Computed values

compound & space group & system & functional & typical distance from Ta to the nearest Ta [Å] & typical distance from Ta to the nearest Ti [Å] & typical distance from Ta to the nearest Si [Å] & typical distance from Ti to the nearest Ti [Å] & typical distance from Ti to the nearest Si [Å] & typical distance from Si to the nearest Si [Å] \\
\hline
titanium disilicide & Fddd, No. 70 & Ta randomly substituted for Ti, c = 2.9/100 per lattice site, or 9% relative to Ti sites only & PBEsol & 4.48 & 3.17 & 2.57 & 3.18 & 2.53 & 2.51 \\